First-principles data

Calculations on a Ga atom (bonded to 4 O; 3.94 Å from the defect) at an O vacancy holding one H (charge +1; as H on metal; the missing O was bonded to 2 In and 1 Zn; nearest metals In at 2.1 Å, In at 2.1 Å, Zn at 2.7 Å, Zn at 3.6 Å and Zn at 3.6 Å) in InGaZnO4 (amorphous, low density, 5.53 g/cm³) with r2SCAN meta-GGA (remark: such values missed their lab check; a learned potential made the glass) yield a ⁷¹Ga C_Q of -24.0 MHz and an electric field gradient asymmetry parameter of 0.50.